{"compound": "amorphous InGaZnO₄ (a-InGaZnO₄)", "system": "O atom (bonded to 2 In and 1 Ga; 2.96 Å from the defect) at an O vacancy holding one H (charge -1; as H on metal; the missing O was bonded to 2 In, 1 Ga and 1 Zn; nearest metals In at 1.6 Å, In at 2.0 Å, Zn at 2.2 Å, Ga at 3.3 Å and Ga at 3.4 Å)", "method": "r²SCAN", "remark": "such values missed their lab check; a learned potential made the glass; metals trap two of the electrons, and in HSE06 such forms are almost never as stable as charge +1", "electric quadrupole coupling constant C_Q of the O-17 nucleus [MHz]": 6.07, "quadrupolar asymmetry": 0.33}